Crystal; Symmetry; Case; Functional; Remark; Result
orthorhombic hafnia; No. 29; N_O–Zr_Hf center, charge +1, at a 3-fold site of O, C1 symmetry, local vibrational mode: the only one; DFT (r2SCAN); "its lab check passed, but had no case like this; the structure may be metastable in r2SCAN; may lie within the host's longitudinal optical band"; harmonic vibrational frequency 801 1/cm
α-quartz SiO₂(0001) with 9.7 geminal silanols per nm² plus 2.8 HF per nm²; -; one impact of a neutral 25 eV Ar atom, incident along the normal, aimed at a point 0.1 Å from the highest Si atom, on a line that passes 1.57 Å from H 1.6 Å above the top and 1.78 Å from O 1.6 Å above the top, slab at 0 K, at the moment of the greatest force on the projectile; DFT (r2SCAN); "not checked against measurements; one trajectory, not a mean"; PE vs. resting slab + distant projectile 9.47 eV